Computed values

CdO(100) (Fm-3m)/AgAlTe2(101) (I-42d) / r2SCAN+rVV10 / work of separation 1.05 J/m² / shortest distance across 1.75 Å / interface dipole -1.24 eV